Calculated properties

YAgNiB2C (I-4m2) | SevenNet-l3i5 (machine-learned potential) (remark: without LO-TO splitting) | highest optical phonon frequency at Γ 1400 cm^-1
YTi2N3 (P-3m1) | vdW-DF2 (remark: without LO-TO splitting) | highest optical phonon frequency at Γ 520 cm^-1